cubic aluminum arsenide, O at the As position, charge state +1, O relaxed off-center
functional: HSE06 (partly with r2SCAN force constants) + T-matrix
remark: not checked against measurements; the defect's scattering is probably a little low; a charged defect's resonance can depend on the cell's size
lowest resonant phonon-scattering frequency, sharp or broad, from the scattering phase shifts: 4.5 THz